{"compound": "ordered GaTe0.125Se0.375S0.5", "system": "ultrathin sheet", "method": "MS2", "remark": "doubtful: it includes the strain energy of another functional's geometry", "mixing energy relative to isostructural Ga2SeS and Ga2TeS sheets [meV/atom]": 0.351}
{"compound": "Ga6Te2SeS3", "system": "ultrathin sheet", "method": "MACE-MPA-0 (machine-learned potential)", "remark": "doubtful: the cell and its end members may not have kept one structure", "mixing energy relative to isostructural Ga2SeS and Ga2TeS sheets [meV/atom]": -3.215}